When Cs4UO2(CO3)3 (C2/c) is calculated with r²SCAN, the elastic constant (C46) is -3.4 GPa. We ran r2SCAN+rVV10 on C24H26Br2Si2 (P-1) and found that its elastic constant (C44) is 4.1 GPa, its elastic constant (C55) is 4.7 GPa, its elastic constant (C66) is 6.8 GPa, its elastic constant (C14) is -0.8 GPa, its elastic constant (C15) is -4.3 GPa and its elastic constant (C16) is 4.1 GPa. When Er2WO6 (P2/c) is calculated with r²SCAN, the elastic constant (C11) is 280 GPa, the elastic constant (C12) is 113 GPa, the elastic constant (C13) is 121 GPa, the elastic constant (C22) is 331 GPa, the elastic constant (C23) is 122 GPa and the elastic constant (C33) is 290 GPa. We ran r2SCAN+rVV10 on C6H5BrN2 (P21/c) and found that its elastic constant (C46) is 3.0 GPa.